crystal; symmetry; system; method; result
Ga₄As₃Bi; Pmm2; at 6 GPa; PBEsol; density of electronic states g(E) within roughly 0.2 eV on either side of the Fermi level 0.013 states/eV per atom
PbZnSe₂ (lead zinc selenide); R3̄m; -; SevenNet-0 (machine-learned potential); cell volume per atom 24.3 A^3/atom
ordered Ge₀.₁₂₅Sn₀.₈₇₅; P4̄3m; -0.8% uniaxial strain along [110]; r²SCAN; cell volume per atom 33.5 A^3/atom
Hf4ZrN5; I4/m; -; PET-OMAD-S (machine-learned potential); cell volume per atom 11.4 A^3/atom